Computed values

Calculations on a Ga atom (neighbours O at 1.80, 1.85, 1.88 and 1.93 Å; nearest metal Ga at 2.76 Å; 2.39 Å from the defect) at an O vacancy (charge +2; the missing O was bonded to 2 Ga and 1 Zn; nearest metals Ga at 2.0 Å, Ga at 2.4 Å, Zn at 2.9 Å, Ga at 3.0 Å and Zn at 3.7 Å) in amorphous Ga-Zn oxide (Ga:Zn = 2:1) with HSE06 ΔSCF on r²SCAN geometries (remark: not checked against measurements; a learned potential made the glass; includes a lasting rearrangement of the glass; without the cell's charged background, about 0.2 eV higher per unit of positive charge) yield a ΔBE(Ga 2p) relative to the Ga mean in the defect-free film of 0.70 eV.
With r²SCAN-D4/SMD//B3LYP-D4, we obtain for Ge-O bond breaking in the cluster Ge(GeH3)2(OH)-OGeH3, modelling the native oxide of germanium, by HF in aqueous solution (1 M etchant, 3 more waters treated explicitly, associative channel) (remark: this method missed its lab check) an activation free energy at 25 °C (largest rise from the reactants or any earlier minimum) of 44.7 kJ mol⁻¹ and a common logarithm of the transition-state theory (TST) rate per bond per second in 1 molar etchant at 25 °C of 5.0.